{"formula": "monoclinic HfO2", "case": "H_i–La_Hf complex, M_tot = 1 μ_B at q = +1, M_tot = 0 μ_B at q = 0, metastable state at q = 0", "xc": "HISS + one-dimensional multiphonon theory with HSE06 coupling", "remark": "the host also self-traps holes; such values missed their lab check badly, and real capture can be far faster", "direct MPE hole capture cross section at room temperature (initial charge 0) [cm²]": 2.9e-15}
{"formula": "β-Si3N4", "sg": "No. 176", "case": "point defect Au_i, total magnetic moment 1 μB for q = 0 and 0 μB for q = -1", "xc": "HISS + one-dimensional multiphonon theory with HSE06 coupling", "remark": "such values missed their lab check badly, and real capture can be far faster", "electron capture cross section by direct multiphonon emission at room temperature for the defect in charge state 0 [cm²]": 4.1e-21}